First-principles data

ditungsten nitride (I41/amd), random substitution of nitrogen by chlorine, 3.1 per 100 lattice sites, or 9% of the N sites; r2SCAN on PBEsol geometries (remark: a cell changed shape, which a film might not allow); N(EF): 0.49 states/(eV atom)
ruthenium aluminide (Pm-3m), free-standing [100] NW (diameter 1.17 nm), 24 atoms per repeat, as Al12Ru12; RPBE on rescaled r2SCAN geometries (remark: functionals differ widely on its moments); N(EF): 1.04 states/(eV atom)
tantalum nitride (Fm-3m), random substitution of nitrogen by hydrogen, 5.8 per 100 lattice sites, or 12% of the N sites; LDA on PBEsol geometries (remark: the perfect host distorts too); N(EF): 0.31 states/(eV atom)
rhodium (Fm-3m), substrate-free layer, 0.94 nm thick, parallel to the (110) plane, 7 atomic layers; r²SCAN (remark: magnetic here, unlike the bulk, perhaps spuriously; functionals differ widely on its moments; another spin state competes); N(EF): 1.43 states/(eV atom)
rhodium silicide (P213), vacancies created by randomly removing Rh atoms, 6.2 per 100 lattice sites, or 12% of the Rh sites; LDA on PBEsol geometries; N(EF): 0.21 states/(eV atom)
titanium aluminide (P4/mmm), free-standing [100] NW (diameter 0.45 nm), indices of the four-atom cell, 4 atoms per repeat, as Al2Ti2; RPBE on rescaled r2SCAN geometries; N(EF): 0.654 states/(eV atom)
dimolybdenum nitride (I41/amd), random substitution of molybdenum by aluminum, 12.0 per 100 lattice sites, or 18% of the Mo sites; r2SCAN on PBEsol geometries (remark: the perfect host distorts too; even the perfect host changes shape in PBEsol, so it may not keep this structure); N(EF): 0.45 states/(eV atom)
osmium (P63/mmc), substrate-free layer, 0.47 nm thick, parallel to the (10-10) plane, 4 atomic layers, both faces Os-terminated and cut 0.79 Å above the next layer; PBEsol + non-self-consistent spin-orbit coupling on rescaled r2SCAN geometries; N(EF): 1.08 states/(eV atom)
ruthenium (P63/mmc), H atoms randomly occupying interstitial sites, 3.1 per 100 lattice sites; LDA on PBEsol geometries; N(EF): 0.89 states/(eV atom)
molybdenum phosphide (P-6m2), substrate-free layer, 3.02 nm thick, parallel to the (0001) plane, 19 atomic layers, both faces P-terminated; RPBE on rescaled r2SCAN geometries; N(EF): 0.492 states/(eV atom)
nickel monosilicide (Pnma), random substitution of silicon by nickel, 6.2 per 100 lattice sites, or 12% of the Si sites; r2SCAN on PBEsol geometries (remark: many defects may have changed form on relaxing; a cell changed shape, which a film might not allow; not fully relaxed); N(EF): 0.36 states/(eV atom)
CoAl (Pm-3m), free-standing 1.8 nm thick (110) film, 9 atomic layers; PBEsol; N(EF): 0.395 states/(eV atom)